When the (10-14) surface of KErS2 [R-3m] is calculated with r²SCAN, the surface formation energy is 0.45 J/m².

We ran r2SCAN+rVV10 on the (001) face of GaLaTe₂ [P2₁/m, no. 11] and found that its surface formation energy is 0.60 J/m².

When the (21-30) face of AlNi₂Si [P6₃/mmc, no. 194] (spin polarisation off) is calculated with r²SCAN, the surface formation energy is 2.10 J/m².

When the (100) face of F₃₂LiPa₄Tl₁₁ [Imm2, no. 44] is calculated with r²SCAN, the surface formation energy is 0.19 J/m².

When the (101) face of Br₂Ca₂ClFILi [P2₁/m, no. 11] is calculated with r2SCAN+rVV10 (remark: perhaps lowered by a distortion), the surface formation energy is 0.22 J/m².

We ran r²SCAN on the (211) surface of cubic SrVO3 [Pm-3m] and found that its surface formation energy is 1.02 J/m².

When the (100) face of dysprosium aluminate perovskite is calculated with r²SCAN, the surface formation energy is 1.74 J/m².

When the (021) face of Mo₂N₃ [Cmcm, no. 63] is calculated with PBEsol, the surface formation energy is 1.55 J/m².